We ran ωB97M-V//ωB97X-D3(BJ) on gaseous Nb(NtBu)(NEt2) (name: (tert-butylimido)(diethylamido)niobium) (remark: a ground state's spin is unsure) and found that its Nb 4d share of the orbital emptied by vertical ionization is 47 %, its Nb 5s share of the orbital emptied by vertical ionization is 45 % and its root-mean-square radius of the orbital emptied by vertical ionization is 1.8 Å.